Mg2Zn2SnGeO8 in C2/m; DFT-PBEsol; aggregate compressional wave velocity VP: 6.848 km s⁻¹; transverse acoustic velocity vT in polycrystalline form: 3.721 km s⁻¹; Debye temperature ΘD from the average sound velocity: 557.3 K
La₄Ni₃PtSi₄ in C2, No. 5; DFT-PBEsol; aggregate compressional wave velocity VP: 4.609 km s⁻¹; transverse acoustic velocity vT in polycrystalline form: 2.209 km s⁻¹; Debye temperature ΘD from the average sound velocity: 271.6 K
Ga3AlSbAs3 in Pm; DFT-PBEsol; aggregate compressional wave velocity VP: 4.786 km s⁻¹; transverse acoustic velocity vT in polycrystalline form: 2.741 km s⁻¹; Debye temperature ΘD from the average sound velocity: 313.9 K
Cu₂Ga₂Se₃S in C2, No. 5; DFT-PBEsol; aggregate compressional wave velocity VP: 4.681 km s⁻¹; transverse acoustic velocity vT in polycrystalline form: 2.457 km s⁻¹; Debye temperature ΘD from the average sound velocity: 298.3 K
HfZr3Ga2 in Fmm2; DFT-PBEsol; aggregate compressional wave velocity VP: 4.861 km s⁻¹; transverse acoustic velocity vT in polycrystalline form: 2.667 km s⁻¹; Debye temperature ΘD from the average sound velocity: 328.6 K
KNa₂Sc₃Se₆ in Cm, No. 8; DFT-PBEsol; aggregate compressional wave velocity VP: 4.367 km s⁻¹; transverse acoustic velocity vT in polycrystalline form: 2.451 km s⁻¹; Debye temperature ΘD from the average sound velocity: 282.5 K
Ca₃AlO in Pm3̄m, No. 221; PET-OMAD-S (machine-learned potential); aggregate compressional wave velocity VP: 6.423 km s⁻¹; transverse acoustic velocity vT in polycrystalline form: 3.872 km s⁻¹; Debye temperature ΘD from the average sound velocity: 456.1 K
Ta8CoSi3 in P422; DFT-HSE06; aggregate compressional wave velocity VP: 5.484 km s⁻¹; transverse acoustic velocity vT in polycrystalline form: 3.136 km s⁻¹; Debye temperature ΘD from the average sound velocity: 412.8 K
Cu₄Ge₂SeSTe₄ in Cm, No. 8; DFT-PBEsol; aggregate compressional wave velocity VP: 3.986 km s⁻¹; transverse acoustic velocity vT in polycrystalline form: 1.992 km s⁻¹; Debye temperature ΘD from the average sound velocity: 231.3 K
BaSrW₂O₈ in I4̄, No. 82; DFT-PBEsol; aggregate compressional wave velocity VP: 4.018 km s⁻¹; transverse acoustic velocity vT in polycrystalline form: 2.099 km s⁻¹; Debye temperature ΘD from the average sound velocity: 280.7 K
MnSc₂O in R3m, No. 160; DFT-PBEsol; aggregate compressional wave velocity VP: 6.294 km s⁻¹; transverse acoustic velocity vT in polycrystalline form: 3.644 km s⁻¹; Debye temperature ΘD from the average sound velocity: 497.5 K
Sr₂Se₃S₃ in P1, No. 1; DFT-PBEsol; aggregate compressional wave velocity VP: 3.535 km s⁻¹; transverse acoustic velocity vT in polycrystalline form: 1.748 km s⁻¹; Debye temperature ΘD from the average sound velocity: 198.6 K
Pd₂Ni₄AgAuSn₄ in Immm, No. 71; DFT-PBEsol; aggregate compressional wave velocity VP: 4.386 km s⁻¹; transverse acoustic velocity vT in polycrystalline form: 2.132 km s⁻¹; Debye temperature ΘD from the average sound velocity: 274.9 K
TiMoAl4 in Amm2; DFT-PBEsol; aggregate compressional wave velocity VP: 6.769 km s⁻¹; transverse acoustic velocity vT in polycrystalline form: 3.562 km s⁻¹; Debye temperature ΘD from the average sound velocity: 479.1 K
ScNiCoIn in F4̄3m, No. 216; PET-OMat-S (machine-learned potential); aggregate compressional wave velocity VP: 5.003 km s⁻¹; transverse acoustic velocity vT in polycrystalline form: 2.708 km s⁻¹; Debye temperature ΘD from the average sound velocity: 362.2 K
Ba3GeN in Pm-3m; PET-OMAD-S (machine-learned potential); aggregate compressional wave velocity VP: 3.287 km s⁻¹; transverse acoustic velocity vT in polycrystalline form: 1.792 km s⁻¹; Debye temperature ΘD from the average sound velocity: 188.0 K